Formula; Space group; System; Functional; Remark; Calculated electronic band gap [eV]; experimental value
Ca6Se3O2; C2/m; +1% isotropic strain within the (001) plane; GW (G₀W₀@HSE06); -; 1.50; -
TiHg; P4/mmm; -; HSE06; -; 0.00; -
Ru5Ga; Cmmm; lattice parameters set to Fe5Ga values; N12; -; 0.00; -
Ba3Sr3O2S4; Cm; -; HSE06; -; 3.30; -
SrVAsO6; P312; -; DD-RSH-CAM; -; 4.58; -
Al3NPAs; P3m1; +1% biaxial strain in the (11-20) plane; HSE06; -; 0.00; -
Ag3NbSe2Te2; Cmm2; -; optB88-vdW; -; 1.04; -
GaBi; P4/nmm; -; sX-LDA; -; 0.00; -
Ni3Si; P63/mmc; -; HSE06; -; 0.00; Ni3Si (Pm-3m): band gap = 0 eV (metallic, no gap)
Ge2C3; C2/m; lattice parameters set to Si2C3 values; PBEsol; doubtful: two programs disagree under PBEsol; 0.15; -
ordered Mg0.2Zn0.8S; I-4; lattice parameters set to MgZn4Se5 values; HSE06; -; 2.88; -
HfVW; P4/nmm; -; HSE06; -; 0.00; -